First-principles data

When an O atom (bonded to 1 In and 3 Zn; 2.79 Å from the defect) at an O vacancy (charge +2; the missing O was bonded to 3 In; nearest metals In at 2.2 Å, In at 2.3 Å, In at 2.4 Å, Zn at 2.8 Å and Ga at 3.4 Å) in amorphous InGaZnO4 quenched at 3 K/ps is calculated with LAK on r2SCAN geometries (remark: such values missed their lab check; a learned potential made the glass; includes a lasting rearrangement of the glass; the sign means little, as η is near 1), the quadrupole coupling C_Q of ¹⁷O is 2.63 MHz.
We ran HSE06 on r2SCAN geometries on an O atom (bonded to 1 In and 3 Zn at 1.92 to 2.19 Å) in non-crystalline In–Ga–Zn oxide with [In]:[Ga]:[Zn] = 1:1:4 (defect-free, quenched sample 4) (remark: such values missed their lab check; a learned potential made the glass) and found that its quadrupole coupling C_Q of ¹⁷O is -2.29 MHz.
When an O atom (bonded to 1 Ga and 2 Zn; to 1 Ga and 3 Zn without the defect; 2.92 Å from the defect) at an O vacancy (charge 0; the missing O was bonded to 1 In and 2 Zn; nearest metals In at 1.8 Å, Zn at 1.8 Å, Zn at 2.2 Å, Zn at 2.8 Å and In at 3.4 Å) in non-crystalline In–Ga–Zn oxide with [In]:[Ga]:[Zn] = 1:1:2 is calculated with HSE06 on r2SCAN geometries (remark: such values missed their lab check; a learned potential made the glass), the quadrupole coupling C_Q of ¹⁷O is 3.23 MHz.
When an O atom (neighbours Ga at 1.93 Å (which has 3 O), In at 2.07 Å (4 O), In at 2.09 Å (5 O), Zn at 2.21 Å (5 O); 2.95 Å from the defect) at an O vacancy holding one H (charge +1; as H on metal; the missing O was bonded to 1 In, 1 Ga and 1 Zn; nearest metals Ga at 1.9 Å, Zn at 2.3 Å, In at 2.6 Å, Zn at 3.0 Å and In at 3.5 Å) in non-crystalline In–Ga–Zn oxide with [In]:[Ga]:[Zn] = 4:2:3 is calculated with LAK on r2SCAN geometries (remark: such values missed their lab check; a learned potential made the glass), the quadrupole coupling C_Q of ¹⁷O is 3.27 MHz and the field-gradient asymmetry η is 0.34.
When an O atom (bonded to 2 In and 1 Ga; 3.44 Å from the defect) at an O vacancy holding two H (charge +2; as one H on metal and a hydroxyl; the missing O was bonded to 3 In; nearest metals In at 1.8 Å, In at 2.3 Å, In at 2.3 Å, In at 3.2 Å and In at 3.6 Å) in non-crystalline In–Ga–Zn oxide with [In]:[Ga]:[Zn] = 10:1:1 is calculated with r2SCAN meta-GGA (remark: such values missed their lab check; a learned potential made the glass), the quadrupole coupling C_Q of ¹⁷O is 6.04 MHz and the field-gradient asymmetry η is 0.67.
When an O atom (bonded to 2 Ga and 1 Zn; 3.98 Å from the defect) at an O vacancy (charge 0; the missing O was bonded to 1 In, 1 Ga and 2 Zn; nearest metals Ga at 1.7 Å, In at 1.9 Å, Zn at 2.4 Å, Zn at 2.9 Å and Zn at 2.9 Å) in amorphous In-Ga-Zn oxide (In:Ga:Zn = 3:1:2) is calculated with LAK on r2SCAN geometries (remark: such values missed their lab check; a learned potential made the glass; includes a lasting rearrangement of the glass), the quadrupole coupling C_Q of ¹⁷O is 5.26 MHz.
When an O atom (bonded to 3 In and 1 Zn; 3.76 Å from the defect) at interstitial H (charge -1; as H on metal; nearest metals Zn at 1.7 Å, In at 2.0 Å, In at 2.8 Å, In at 3.0 Å and Zn at 3.1 Å) in non-crystalline In–Ga–Zn oxide with [In]:[Ga]:[Zn] = 5:1:6 is calculated with LAK on r2SCAN geometries (remark: such values missed their lab check; a learned potential made the glass; usually not the lowest form at this charge), the quadrupole coupling C_Q of ¹⁷O is -2.39 MHz.
When an O atom (bonded to 3 In; 1.84 Å from the defect) at interstitial H (charge +1; as a hydroxyl; nearest metals In at 2.7 Å, In at 2.7 Å, In at 2.8 Å, In at 3.1 Å and In at 3.3 Å) in amorphous In2O3 is calculated with LAK on r2SCAN geometries (remark: such values missed their lab check; a learned potential made the glass; includes a lasting rearrangement of the glass), the quadrupole coupling C_Q of ¹⁷O is -3.86 MHz.
When an O atom (bonded to 2 In and 1 Ga at 1.85 to 2.12 Å) in non-crystalline In–Ga–Zn oxide with [In]:[Ga]:[Zn] = 4:1:1 (defect-free, quenched sample 3) is calculated with LAK on r2SCAN geometries (remark: such values missed their lab check; a learned potential made the glass), the quadrupole coupling C_Q of ¹⁷O is 4.84 MHz.
We ran LAK on r2SCAN geometries on an O atom (bonded to 1 Ga and 3 Zn at 1.87 to 2.18 Å) in gallium zinc oxide (amorphous, 1 Ga per 2 Zn) (defect-free, quenched sample 1) (remark: such values missed their lab check; a learned potential made the glass) and found that its quadrupole coupling C_Q of ¹⁷O is 1.51 MHz.
When an O atom (bonded to 3 Ga; 2.82 Å from the defect) at an O vacancy (charge 0; the missing O was bonded to 4 Ga; nearest metals Ga at 1.4 Å, Ga at 2.0 Å, Ga at 2.1 Å, Ga at 2.2 Å and Ga at 3.4 Å) in Ga2O3 in the amorphous phase is calculated with LAK on r2SCAN geometries (remark: such values missed their lab check; a learned potential made the glass; the sign means little, as η is near 1), the quadrupole coupling C_Q of ¹⁷O is 4.12 MHz.
We ran r2SCAN with semicore states on an O atom (bonded to 4 In at 2.08 to 2.32 Å) in amorphous In-Ga oxide (In:Ga = 2:1) (defect-free, quenched sample 2) (remark: such values missed their lab check; a learned potential made the glass) and found that its quadrupole coupling C_Q of ¹⁷O is -2.09 MHz.
When an O atom (bonded to 1 Ga and 3 Zn; 3.02 Å from the defect) at an O vacancy (charge +2; the missing O was bonded to 2 Ga and 2 Zn; nearest metals Zn at 2.4 Å, Ga at 2.4 Å, Zn at 2.5 Å, Ga at 3.0 Å and Zn at 3.1 Å) in amorphous In-Ga-Zn oxide (In:Ga:Zn = 1:3:6) is calculated with HSE06 on r2SCAN geometries (remark: such values missed their lab check; a learned potential made the glass), the quadrupole coupling C_Q of ¹⁷O is -3.12 MHz.
When an O atom (of a hydroxyl; neighbours Ga at 1.89 Å (which has 3 O), In at 2.16 Å (7 O); H at 0.980 Å; 0.98 Å from the defect) at an O vacancy holding two H (charge +2; as one H on metal and a hydroxyl; the missing O was bonded to 1 In and 2 Ga; nearest metals Ga at 1.6 Å, In at 2.1 Å, Ga at 2.7 Å, Ga at 3.0 Å and In at 3.2 Å) in indium gallium oxide (amorphous, 1 In per 1 Ga) is calculated with r2SCAN meta-GGA (remark: such values missed their lab check; a learned potential made the glass; the sign means little, as η is near 1), the quadrupole coupling C_Q of ¹⁷O is 5.45 MHz and the field-gradient asymmetry η is 0.91.
We ran r2SCAN meta-GGA on an O atom (bonded to 2 Ga and 1 Zn; 2.66 Å from the defect) at interstitial H (charge -1; as H on metal; nearest metals Zn at 1.7 Å, Zn at 1.8 Å, In at 2.1 Å, In at 3.1 Å and In at 3.3 Å) in amorphous In-Ga-Zn oxide (In:Ga:Zn = 2:1:1) (remark: such values missed their lab check; a learned potential made the glass; usually not the lowest form at this charge) and found that its quadrupole coupling C_Q of ¹⁷O is 5.35 MHz and its field-gradient asymmetry η is 0.18.
When an O atom (bonded to 1 Ga and 2 Zn at 1.81 to 1.96 Å) in non-crystalline In–Ga–Zn oxide with [In]:[Ga]:[Zn] = 1:3:2 (defect-free, quenched sample 3) is calculated with HSE06 on r2SCAN geometries (remark: such values missed their lab check; a learned potential made the glass; the sign means little, as η is near 1), the quadrupole coupling C_Q of ¹⁷O is -3.76 MHz.